Formula	Case	Method	Remark	Result
an isolated pair of neutral O and Pt atoms	lowest electronic state found, relative to the separate atoms	scalar-relativistic r²SCAN	not checked against measurements; lacks spin-orbit coupling, which matters here	pair potential V(r) at r = 1.4 Å -0.563 eV; pair potential V(r) at r = 1.5 Å -3.235 eV
isolated neutral Ge–Cd diatomic system	lowest electronic state found, relative to the separate atoms	scalar-relativistic ωB97M-V	not checked against measurements	pair potential V(r) at r = 0.8 Å 445.3 eV; pair potential V(r) at r = 0.9 Å 281.6 eV; pair potential V(r) at r = 1 Å 176.0 eV; pair potential V(r) at r = 1.1 Å 109.8 eV; pair potential V(r) at r = 1.2 Å 69.26 eV; pair potential V(r) at r = 1.3 Å 44.29 eV
isolated neutral S–Hg diatomic system	lowest electronic state found, relative to the separate atoms	scalar-relativistic ωB97M-V	not checked against measurements	pair potential V(r) at r = 0.3 Å 7520.7 eV; pair potential V(r) at r = 0.35 Å 5068.1 eV; pair potential V(r) at r = 0.4 Å 3526.1 eV; pair potential V(r) at r = 0.45 Å 2504.4 eV; pair potential V(r) at r = 0.5 Å 1818.5 eV; pair potential V(r) at r = 0.6 Å 1024.6 eV
an isolated pair of neutral As atoms	lowest electronic state found, relative to the separate atoms	scalar-relativistic PBE0	not checked against measurements	pair potential V(r) at r = 0.6 Å 973.2 eV; pair potential V(r) at r = 0.7 Å 555.4 eV; pair potential V(r) at r = 0.8 Å 314.7 eV; pair potential V(r) at r = 0.9 Å 187.2 eV; pair potential V(r) at r = 1 Å 115.9 eV; pair potential V(r) at r = 1.1 Å 73.31 eV
isolated neutral Ar–Hg diatomic system	lowest electronic state found, relative to the separate atoms	scalar-relativistic ωB97M-V	not checked against measurements	pair potential V(r) at r = 2.2 Å 2.441 eV; pair potential V(r) at r = 2.4 Å 1.309 eV; pair potential V(r) at r = 2.6 Å 0.689 eV; pair potential V(r) at r = 2.8 Å 0.350 eV; pair potential V(r) at r = 3 Å 0.166 eV; pair potential V(r) at r = 3.25 Å 0.054 eV
isolated neutral Cu–Ru diatomic system	lowest electronic state found, relative to the separate atoms	scalar-relativistic Hartree-Fock	not checked against measurements	pair potential V(r) at r = 0.7 Å 567.8 eV; pair potential V(r) at r = 0.8 Å 328.2 eV; pair potential V(r) at r = 0.9 Å 199.2 eV; pair potential V(r) at r = 1 Å 124.8 eV; pair potential V(r) at r = 1.1 Å 79.61 eV; pair potential V(r) at r = 1.2 Å 51.55 eV
isolated neutral S–Fe diatomic system	lowest electronic state found, relative to the separate atoms	scalar-relativistic LDA	not checked against measurements	pair potential V(r) at r = 0.5 Å 814.1 eV; pair potential V(r) at r = 0.6 Å 470.8 eV; pair potential V(r) at r = 0.7 Å 273.6 eV; pair potential V(r) at r = 0.8 Å 153.4 eV; pair potential V(r) at r = 0.9 Å 87.77 eV; pair potential V(r) at r = 1 Å 52.24 eV
isolated neutral Fe–Sn diatomic system	lowest electronic state found, relative to the separate atoms	scalar-relativistic PBE0	not checked against measurements	pair potential V(r) at r = 1.3 Å 42.82 eV; pair potential V(r) at r = 1.4 Å 27.70 eV; pair potential V(r) at r = 1.5 Å 17.71 eV; pair potential V(r) at r = 1.6 Å 11.20 eV; pair potential V(r) at r = 1.8 Å 3.514 eV; pair potential V(r) at r = 2 Å 0.142 eV
isolated neutral Zr–Ag diatomic system	lowest electronic state found, relative to the separate atoms	scalar-relativistic r²SCAN	not checked against measurements	pair potential V(r) at r = 0.3 Å 11075.2 eV; pair potential V(r) at r = 0.35 Å 7591.0 eV; pair potential V(r) at r = 0.4 Å 5297.9 eV; pair potential V(r) at r = 0.45 Å 3737.4 eV; pair potential V(r) at r = 0.5 Å 2724.1 eV; pair potential V(r) at r = 0.6 Å 1557.5 eV
isolated neutral He–Sr diatomic system	lowest electronic state found, relative to the separate atoms	scalar-relativistic PBE0	not checked against measurements	pair potential V(r) at r = 0.7 Å 78.48 eV; pair potential V(r) at r = 0.8 Å 51.86 eV; pair potential V(r) at r = 0.9 Å 35.63 eV; pair potential V(r) at r = 1 Å 25.01 eV; pair potential V(r) at r = 1.1 Å 17.68 eV; pair potential V(r) at r = 1.2 Å 12.50 eV
an isolated pair of neutral Cr and Tc atoms	lowest electronic state found, relative to the separate atoms	scalar-relativistic MP2	not checked against measurements	pair potential V(r) at r = 0.3 Å 6933.1 eV; pair potential V(r) at r = 0.35 Å 4625.6 eV; pair potential V(r) at r = 0.4 Å 3222.8 eV; pair potential V(r) at r = 0.45 Å 2313.0 eV; pair potential V(r) at r = 0.5 Å 1694.8 eV; pair potential V(r) at r = 0.6 Å 957.9 eV
an isolated pair of neutral Si and Fe atoms	lowest electronic state found, relative to the separate atoms	scalar-relativistic MP2	not checked against measurements	pair potential V(r) at r = 1.1 Å 30.92 eV; pair potential V(r) at r = 2 Å -1.136 eV
isolated neutral Ne–Lu diatomic system	lowest electronic state found, relative to the separate atoms	scalar-relativistic LDA	not checked against measurements	pair potential V(r) at r = 1.2 Å 30.61 eV; pair potential V(r) at r = 1.3 Å 19.62 eV; pair potential V(r) at r = 1.4 Å 12.45 eV; pair potential V(r) at r = 1.5 Å 7.849 eV; pair potential V(r) at r = 1.6 Å 4.934 eV; pair potential V(r) at r = 1.8 Å 1.983 eV
an isolated pair of neutral Mn and Au atoms	lowest electronic state found, relative to the separate atoms	scalar-relativistic CCSD(T)	not checked against measurements	pair potential V(r) at r = 0.3 Å 10837.2 eV; pair potential V(r) at r = 0.35 Å 7188.4 eV; pair potential V(r) at r = 0.9 Å 257.9 eV; pair potential V(r) at r = 1 Å 159.8 eV; pair potential V(r) at r = 1.1 Å 101.4 eV; pair potential V(r) at r = 1.2 Å 65.82 eV
isolated neutral P–Lu diatomic system	lowest electronic state found, relative to the separate atoms	scalar-relativistic PBE0	not checked against measurements	pair potential V(r) at r = 0.6 Å 816.8 eV; pair potential V(r) at r = 0.7 Å 479.1 eV; pair potential V(r) at r = 0.8 Å 297.0 eV; pair potential V(r) at r = 0.9 Å 188.4 eV; pair potential V(r) at r = 1 Å 119.6 eV; pair potential V(r) at r = 1.1 Å 75.79 eV
isolated neutral Mn–W diatomic system	lowest electronic state found, relative to the separate atoms	scalar-relativistic MP2	not checked against measurements; lacks spin-orbit coupling, which matters here; far from CCSD(T), as second order isn't enough	pair potential V(r) at r = 1.2 Å 32.48 eV; pair potential V(r) at r = 1.3 Å 12.53 eV; pair potential V(r) at r = 1.4 Å 0.366 eV; pair potential V(r) at r = 1.6 Å -7.421 eV; pair potential V(r) at r = 1.8 Å 1.838 eV
isolated neutral Tc–Pd diatomic system	lowest electronic state found, relative to the separate atoms	scalar-relativistic MP2	not checked against measurements; far from CCSD(T), as second order isn't enough	pair potential V(r) at r = 1.6 Å 8.612 eV
isolated neutral Na–Ca diatomic system	lowest electronic state found, relative to the separate atoms	scalar-relativistic LDA	not checked against measurements	pair potential V(r) at r = 0.125 Å 10992.8 eV; pair potential V(r) at r = 0.15 Å 8031.4 eV; pair potential V(r) at r = 0.2 Å 4641.9 eV; pair potential V(r) at r = 0.25 Å 2906.1 eV; pair potential V(r) at r = 0.3 Å 1950.6 eV; pair potential V(r) at r = 0.35 Å 1390.6 eV
isolated neutral S–Ba diatomic system	lowest electronic state found, relative to the separate atoms	scalar-relativistic LDA	not checked against measurements	pair potential V(r) at r = 1.2 Å 75.15 eV; pair potential V(r) at r = 1.3 Å 49.62 eV; pair potential V(r) at r = 1.4 Å 31.79 eV; pair potential V(r) at r = 1.5 Å 19.91 eV; pair potential V(r) at r = 1.6 Å 11.89 eV; pair potential V(r) at r = 1.8 Å 2.355 eV
isolated neutral Ca–Rh diatomic system	lowest electronic state found, relative to the separate atoms	scalar-relativistic LDA	not checked against measurements	pair potential V(r) at r = 0.25 Å 9374.3 eV; pair potential V(r) at r = 0.3 Å 6246.4 eV; pair potential V(r) at r = 0.35 Å 4229.3 eV; pair potential V(r) at r = 0.4 Å 2941.8 eV; pair potential V(r) at r = 0.45 Å 2116.2 eV; pair potential V(r) at r = 0.5 Å 1559.9 eV
an isolated pair of neutral Al and Sb atoms	lowest electronic state found, relative to the separate atoms	scalar-relativistic CCSD(T)	not checked against measurements	pair potential V(r) at r = 1.2 Å 47.60 eV; pair potential V(r) at r = 1.3 Å 32.23 eV; pair potential V(r) at r = 1.4 Å 21.83 eV; pair potential V(r) at r = 1.5 Å 14.57 eV; pair potential V(r) at r = 1.6 Å 9.417 eV; pair potential V(r) at r = 1.8 Å 3.181 eV
an isolated pair of neutral Tc and Sb atoms	lowest electronic state found, relative to the separate atoms	scalar-relativistic ωB97M-V	not checked against measurements	pair potential V(r) at r = 0.8 Å 613.6 eV; pair potential V(r) at r = 0.9 Å 384.5 eV; pair potential V(r) at r = 1 Å 250.2 eV; pair potential V(r) at r = 1.1 Å 165.1 eV; pair potential V(r) at r = 1.2 Å 109.3 eV; pair potential V(r) at r = 1.3 Å 72.23 eV
isolated neutral Cu–Zr diatomic system	lowest electronic state found, relative to the separate atoms	scalar-relativistic MP2	not checked against measurements; less sure, as one determinant describes the pair poorly	pair potential V(r) at r = 1 Å 114.6 eV; pair potential V(r) at r = 1.1 Å 71.31 eV; pair potential V(r) at r = 1.2 Å 44.31 eV; pair potential V(r) at r = 1.3 Å 27.37 eV; pair potential V(r) at r = 1.4 Å 16.82 eV; pair potential V(r) at r = 1.5 Å 10.20 eV
isolated neutral Mg–Ge diatomic system	lowest electronic state found, relative to the separate atoms	scalar-relativistic Hartree-Fock	not checked against measurements	pair potential V(r) at r = 0.5 Å 770.8 eV; pair potential V(r) at r = 0.6 Å 456.5 eV; pair potential V(r) at r = 0.7 Å 274.0 eV; pair potential V(r) at r = 0.8 Å 162.8 eV; pair potential V(r) at r = 0.9 Å 99.97 eV; pair potential V(r) at r = 1 Å 64.28 eV
an isolated pair of neutral N and Mg atoms	lowest electronic state found, relative to the separate atoms	scalar-relativistic r²SCAN	not checked against measurements	pair potential V(r) at r = 0.07 Å 10905.7 eV; pair potential V(r) at r = 0.1 Å 6478.7 eV; pair potential V(r) at r = 0.125 Å 4547.4 eV; pair potential V(r) at r = 0.15 Å 3353.8 eV; pair potential V(r) at r = 0.2 Å 2033.4 eV; pair potential V(r) at r = 0.25 Å 1340.2 eV
isolated neutral Na–La diatomic system	lowest electronic state found, relative to the separate atoms	scalar-relativistic CCSD(T)	not checked against measurements; less sure, as one determinant describes the pair poorly	pair potential V(r) at r = 2.2 Å 1.840 eV; pair potential V(r) at r = 2.4 Å 0.852 eV; pair potential V(r) at r = 2.6 Å 0.278 eV; pair potential V(r) at r = 2.8 Å -0.058 eV
isolated neutral Tc–Ta diatomic system	lowest electronic state found, relative to the separate atoms	scalar-relativistic CCSD(T)	not checked against measurements; lacks spin-orbit coupling, which matters here; less sure, as one determinant describes the pair poorly	pair potential V(r) at r = 1.3 Å 39.89 eV; pair potential V(r) at r = 1.4 Å 20.46 eV; pair potential V(r) at r = 1.5 Å 8.708 eV; pair potential V(r) at r = 2 Å -4.431 eV
isolated neutral B–Rb diatomic system	lowest electronic state found, relative to the separate atoms	scalar-relativistic LDA	not checked against measurements	pair potential V(r) at r = 0.9 Å 67.73 eV; pair potential V(r) at r = 1 Å 43.44 eV; pair potential V(r) at r = 1.1 Å 27.89 eV; pair potential V(r) at r = 1.2 Å 18.06 eV; pair potential V(r) at r = 1.3 Å 11.84 eV; pair potential V(r) at r = 1.4 Å 7.875 eV
an isolated pair of neutral P and Hf atoms	lowest electronic state found, relative to the separate atoms	scalar-relativistic CCSD(T)	not checked against measurements; lacks spin-orbit coupling, which matters here	pair potential V(r) at r = 0.9 Å 191.9 eV; pair potential V(r) at r = 1 Å 121.2 eV; pair potential V(r) at r = 1.1 Å 76.87 eV; pair potential V(r) at r = 1.4 Å 19.83 eV; pair potential V(r) at r = 1.5 Å 11.83 eV; pair potential V(r) at r = 1.6 Å 6.324 eV
isolated neutral Ti–Se diatomic system	lowest electronic state found, relative to the separate atoms	scalar-relativistic LDA	not checked against measurements	pair potential V(r) at r = 2 Å -5.413 eV
isolated neutral Rb–Tc diatomic system	lowest electronic state found, relative to the separate atoms	scalar-relativistic CCSD(T)	not checked against measurements; less sure, as one determinant describes the pair poorly	pair potential V(r) at r = 2.4 Å 0.684 eV; pair potential V(r) at r = 2.6 Å 0.096 eV; pair potential V(r) at r = 2.8 Å -0.260 eV
isolated neutral Zn–Te diatomic system	lowest electronic state found, relative to the separate atoms	scalar-relativistic LDA	not checked against measurements	pair potential V(r) at r = 1.3 Å 39.43 eV; pair potential V(r) at r = 1.4 Å 24.70 eV; pair potential V(r) at r = 1.5 Å 15.15 eV; pair potential V(r) at r = 1.6 Å 8.896 eV; pair potential V(r) at r = 1.8 Å 2.104 eV; pair potential V(r) at r = 2 Å -0.651 eV